Ba2FeGa (R3m, rhombohedral) by GGA-PBEsol => total magnetic moment per atom 0.00 μB per atom
CdCo2O3 (P3m1, trigonal) by TM (remark: not the ground state) => total magnetic moment per atom 0.99 μB per atom
Fr2MnI2Cl4 (I4/mmm, tetragonal), ε_biax = -1% in the (001) plane by r2SCAN+rVV10 => total magnetic moment per atom 0.33 μB per atom
Ba2CoSn (R3m, rhombohedral) by GGA-PBEsol => total magnetic moment per atom 0.22 μB per atom
PtNi5 (P-6m2, hexagonal), ε_biax = +0.75% in the (0001) plane by LDA => total magnetic moment per atom 0.56 μB per atom
trimanganese silicide (Pm-3m, cubic), in the Mn3Ge lattice by r²SCAN => total magnetic moment per atom 2.33 μB per atom
Zr2CrFe3 (R-3m, rhombohedral) by SOGGA (remark: not the ground state) => total magnetic moment per atom 0.29 μB per atom
CoPd3 (P4/mmm, tetragonal), ε_biax = -1% in the (001) plane by SOGGA => total magnetic moment per atom 0.70 μB per atom; vs expt.: unstrained CoPd3 (phase not stated): saturation moment per atom 0.84 μB
ZrSc2Fe3Pt6 (C2/m) by SCAN+rVV10 => total magnetic moment per atom 0.65 μB per atom
Mg3Co2Ga (P4/mmm, tetragonal) by r²SCAN (remark: doubtful: it relaxed to a cell whose proportions differ from the given one's by over 8%) => total magnetic moment per atom 0.49 μB per atom
inverse Heusler Mn2RuSn, ε_biax = -0.5% in the (111) plane by r2SCAN+rVV10 => total magnetic moment per atom 2.00 μB per atom
Ag5Co (P4/mmm) by r²SCAN => total magnetic moment per atom 0.00 μB per atom
strontium iron niobate (Fm-3m, cubic) by r²SCAN (remark: not the ground state; doubtful: two programs disagree under PBEsol) => total magnetic moment per atom 0.50 μB per atom
Mo2Pt2Se7Te (P3m1), on the lattice of Zr2Pt2Se7Te by r²SCAN => total magnetic moment per atom 0.35 μB per atom
PtNi2Pb (I-4m2, tetragonal), in the PtNi2Ga lattice by LDA (VWN) => total magnetic moment per atom 0.00 μB per atom
Heusler VRu2Si, at 7.5 GPa by GGA-PBEsol (remark: not the ground state) => total magnetic moment per atom 0.19 μB per atom